First-principles data

| formula | symmetry | case | functional | remark | result |
|---|---|---|---|---|---|
| Zr2O9As2 | Cmce, #64 | start: r²SCAN, carriers: electrons | G₀W₀@r2SCAN, with spin-orbit coupling where it matters, averaged at 300 K, over all directions | - | mean G₀W₀ electron effective mass 1.69 mₑ |
| Sr4Sm4Ga3AlO16 | P-1 | start: r²SCAN, carriers: both | G₀W₀@r2SCAN, with spin-orbit coupling where it matters, averaged at 300 K, over all directions | without spin-orbit coupling | mean G₀W₀ electron effective mass 0.63 mₑ; average effective mass of holes in one-shot GW 2.07 mₑ |